V3O5(OH) in Cm, double counting: fixed, kelvin: 600 by PBEsol+DMFT at 600 K with a fixed double counting -> magnetic-ion character at the poorer band edge in DMFT, set to 0 if gapless or if a wide band determines the gap 0.0 %
CrB-type ZrNi by PBE -> theoretical VBM–CBM gap 0.0 eV; vs experiment: band gap 0 eV (CrB type, a metal, no gap)
tetragonal NaAgBr2 in P4/mmm, #123 by r²SCAN -> E_f -1.1 eV atom⁻¹
orthorhombic Cs2Zn3O4 in Ibam, #72 by HSE06 -> theoretical direct band gap 3.67 eV, crystallographic density D_x 5.59 g/cm3
GdRh2Si in Cmcm by r²SCAN -> E_f -1.1 eV atom⁻¹
triclinic Mn3Sb2O6 in P1, #1 by r²SCAN+U -> E_f -1.7 eV atom⁻¹
rhombohedral boron monoselenide (BSe) in R-3m, #166 by r²SCAN -> E_f -0.2 eV atom⁻¹
orthorhombic thulium cobaltite by PBE -> bulk modulus K 205 GPa